Simulation summary

The (112) surface of orthorhombic YMg2Pt (Cmcm) was studied in r2SCAN, where its γ_surf equals 1.1 J/m^2.
CuAu-type LiBi was studied in r2SCAN, where its shear modulus G equals 11 GPa and its E-modulus equals 31 GPa.
Within r2SCAN, cubic MgZn3S4 (P-43m) is found to have a bulk modulus B0 of 73 GPa.
Within r2SCAN, rhombohedral Li3Ag3Sn2 (R3m) is found to have a ρ of 6.79 g/cc, a formation energy with respect to competing phases of 28 meV per atom, a cohesive energy of the solid of 2.74 eV atom⁻¹ and a density of states at the Fermi level of 0.25 per eV per atom.
Within PBEsol, triclinic ScTi9N9 (P-1) is found to have a mean atomic volume of 10 A^3/atom.
Within HSE06, orthorhombic CsCuSe4 (P2_12_12_1) is found to have a calculated minimum direct band gap of 2.05 eV and a calculated Eg (with SOC) of 1.98 eV.
SmInS3 (R3c) was studied in HSE06 (remark: 4f levels left out), where its calculated minimum direct band gap equals 2.61 eV and its calculated Eg (with SOC) equals 2.55 eV.
Within r2SCAN, a neutral sulfur vacancy (V_{S}) in tetragonal Zn2SiS4 (I-4) (at the S-rich extreme) is found to have an E_form of 3.2 eV.